{"compound": "zincblende boron nitride", "system": "V(N)–Be(B), charge +1, spin 1/2, about C3v symmetry, nucleus: B with 4 N at 1.55 to 1.61 Å, 2.4 Å from the atom with the most spin, mean of 3 alike", "method": "HSE06", "¹¹B nuclear quadrupole coupling eQV_zz/h [MHz]": 0.71, "quadrupolar asymmetry parameter η_Q": 0.19, "spin-up minus spin-down electron count in the atom's Voronoi cell [electrons]": 0.006, "PAW-sphere s spin population of the atom [electrons]": 0.001, "spin-up minus spin-down p occupation in the atom's PAW sphere [electrons]": 0.003}